DFT results

Q: What does PBEsol give for PbSnTi2O6 in P4/mmm?
A: The hole mass (harmonic mean over directions) is 0.386 m_e, the shear modulus (Hill average) is 95.61 GPa, the Young's modulus (Hill average) is 245.8 GPa, the elastic constant C11 is 318.5 GPa and the elastic constant C12 is 127.3 GPa.

Q: What does r2SCAN give for BaSrTi2O6 in P4/mmm, tetragonal (in the BaSrHf2O6 lattice) (remark: doubtful)?
A: The hole mass (harmonic mean over directions) is 1.274 m_e.